First-principles data

LaOSe (#64) | an independent-particle absorption spectrum (r2SCAN, shifted to HSE06's gap) | theoretical blueshift of the optical absorption onset from the electronic band gap 0.98 eV | birefringence Δn at 589 nm 0.672 | index of refraction at 589 nm 2.80
LiNbO3-type LiTaO3, gap: HSE06, wavelength: 589, thickness: 500 | an independent-particle absorption spectrum (r2SCAN, shifted to HSE06's gap) | theoretical blueshift of the optical absorption onset from the electronic band gap 0.05 eV | index of refraction at 589 nm 2.12 | birefringence Δn at 589 nm 0.023; vs experiment: refractive index 2.18 (at 633 nm, zero field), size of the birefringence 0.002 (stoichiometric, negative sign)
Mg2ZnTe3 (Cc) | an independent-particle absorption spectrum (r2SCAN, shifted to HSE06's gap) | theoretical blueshift of the optical absorption onset from the electronic band gap 0.04 eV | birefringence Δn at 589 nm 0.012 | index of refraction at 589 nm 2.59
calcite-type AlBO3 (R-3c) | an independent-particle absorption spectrum (r2SCAN, shifted to HSE06's gap) | theoretical blueshift of the optical absorption onset from the electronic band gap 0.60 eV | birefringence Δn at 589 nm 0.067 | index of refraction at 589 nm 1.72